bare α-Al2O3(0001), ordered monolayer of the sulfonic acid C12H26O3S (R-SO3H → RSO3* + H*, R = dodecyl, H* on a surface anion), 2.56 molecules per nm², 1 per cell
functional: r²SCAN+rVV10 on rev-vdW-DF2 geometries
remark: not checked against measurements
monolayer formation energy per molecule from the uncoated substrate and the vapor (negative values favorable): -3.83 eV

bare m-HfO2(-111) surface, ordered monolayer of the alcohol C18H38O (R-OH → RO* + H*, R = octadecyl, H* on a surface anion), packing density 2.29 molecules/nm², 1 per supercell
functional: optB88-vdW on rev-vdW-DF2 geometries
remark: not checked against measurements
monolayer formation energy per molecule from the uncoated substrate and the vapor (negative values favorable): -3.65 eV

bare Cu(111), ordered monolayer of the thiol C11H24OS (R-SH → RS* + ½ H2, R = 11-hydroxyundecyl), 4.55 molecules per nm², 1 per cell
functional: rev-vdW-DF2
remark: not checked against measurements; without the metal adatoms that real thiolates bind
monolayer formation energy per molecule from the uncoated substrate and the vapor (negative values favorable): -2.07 eV
area-normalized reaction energy with respect to the uncoated substrate and the vapor (negative values favorable): -9.4 eV/nm²

adsorbate-free Mo(110) surface, ordered monolayer of the phosphonic acid C18H39O3P (R-PO(OH)2 → RPO3* + H2, R = octadecyl), packing density 4.09 molecules/nm², 2 per supercell
functional: rev-vdW-DF2
remark: not checked against measurements
monolayer formation energy per molecule from the uncoated substrate and the vapor (negative values favorable): -4.69 eV
area-normalized reaction energy with respect to the uncoated substrate and the vapor (negative values favorable): -19.2 eV/nm²
bare-substrate work function: 4.83 eV

adsorbate-free Ru(0001) surface, ordered monolayer of the phosphonic acid C11H25O3P (R-PO(OH)2 → RPO3H* + ½ H2, R = undecyl), packing density 3.97 molecules/nm², 1 per supercell
functional: optB88-vdW on rev-vdW-DF2 geometries
remark: not checked against measurements
monolayer formation energy per molecule from the uncoated substrate and the vapor (negative values favorable): -3.32 eV

pristine (111) face of Cu2O, ordered monolayer of the thiol C2H6S (R-SH → RS* + H*, R = ethyl, H* on a surface anion), packing density 3.23 molecules/nm², 1 per supercell
functional: r²SCAN+rVV10 on rev-vdW-DF2 geometries
remark: not checked against measurements; a non-stoichiometric surface may be more stable; includes a rearrangement of the surface
monolayer formation energy per molecule from the uncoated substrate and the vapor (negative values favorable): -2.01 eV

adsorbate-free W(110) surface, ordered monolayer of the phosphonic acid C12H24F3O3P (R-PO(OH)2 → RPO3H* + ½ H2, R = 12,12,12-trifluorododecyl), packing density 3.54 molecules/nm², 1 per supercell
functional: r²SCAN+rVV10 on rev-vdW-DF2 geometries
remark: not checked against measurements
monolayer formation energy per molecule from the uncoated substrate and the vapor (negative values favorable): -3.83 eV
bare-substrate work function: 5.02 eV